Ni2AuZn (P4/mmm)
functional: r2SCAN meta-GGA
electronic DOS in a window of about ±0.4 eV centered on the Fermi energy: 0.724 states/eV per atom
DOS spin polarization near E_F: -56.61 %
largest local spin magnetic moment μ_spin: 0.390 μB

Cr3Si-type Mo₃Al, point defect Nb_Al, doped with 25% niobium
functional: DFT-LDA
remark: doubtful: differences from other cells or methods may come from unequal k-meshes, smearings or other settings
electronic DOS in a window of about ±0.4 eV centered on the Fermi energy: 0.551 states/eV per atom

Zn2SSe (Pm)
functional: LDA (VWN)
theoretical largest energy gap near the Fermi level: 1.224 eV
theoretical energy of the lowest unoccupied state relative to the highest occupied state: 1.224 eV

enargite (Cu₃AsS₄), point defect Co_As, 1 in every 4 substituted
functional: MACE-MPA-0 (machine-learned potential)
substitution energy: -0.17 eV

SiSe (Cmc2₁, no. 36), free-standing 2D crystal, 3-layer slab
functional: vdW-DF-cx
CBM depth below vacuum: 4.07 eV

Sr₈Pd₅Au (I-4, no. 82)
functional: DFT (PBEsol)
second-order elastic constant C33: 72.17 GPa
second-order elastic constant C44: 10.19 GPa
VRH Poisson's ratio: 0.321

Ca₅Ag (C2/m, no. 12), neutral point defect V_Ca (12-fold site), 36-atom simulation cell, Ca-rich chemical potentials
functional: r2SCAN meta-GGA
ΔE_f: 1.10 eV

UPS (P4/nmm), (100) surface, 9.3 Å film
functional: PBEsol+D4
electron work function: 3.59 eV

In2Ga2Se5Te (P1), neutral In interstitial, 30-atom cell, from the pure elements
functional: r²SCAN+D3(BJ)
ΔE_f: 0.76 eV

kesterite Cu₂ZnGeTe₄, point defect Zr_Zn, 1 in every 4 substituted
functional: PBEsol0
remark: doubtful: the moment doesn't fit the electron count, so bands are partly filled on this k-mesh
theoretical largest energy gap near the Fermi level: 0.594 eV
theoretical energy of the lowest unoccupied state relative to the highest occupied state: 0.000 eV
net spin magnetisation per cell: 0.750 μB
largest local spin magnetic moment μ_spin: 0.436 μB

Cs3ReO5 (Cmcm), N substituting for O (site 3 of 3), 1 in 20
functional: r²SCAN+D3(BJ)-ATM
net spin magnetisation per cell: 1 μB
largest local spin magnetic moment μ_spin: 0.686 μB

Sr₂CaIr (Pnma, no. 62)
functional: r²SCAN+SOC
formation energy per atom: -0.20 eV atom⁻¹

Ga2PAs (Pca21), (110) surface, 9.6 Å film
functional: PET-OMat-S (machine-learned potential)
surface energy per unit area: 0.61 J/m²

Ti2InGa (P4/mmm), (110) surface, 6.1 Å film
functional: HSE06 hybrid DFT
electronic DOS in a window of about ±0.2 eV centered on the Fermi energy: 0.628 states/eV per atom

YbCdGe (P31m), neutral Cd-on-Ge antisite (next to 6 Cd and 3 Yb), 27-atom cell
functional: HSE06 hybrid DFT
electronic DOS in a window of about ±0.4 eV centered on the Fermi energy: 0.262 states/eV per atom

Zr₂Zn₃ (P4/mbm, no. 127), neutral point defect V_Zn (4-fold site), 30-atom simulation cell, Zr-rich chemical potentials
functional: vdW-DF2
remark: doubtful: it includes the strain energy of another functional's geometry
ΔE_f: 1.12 eV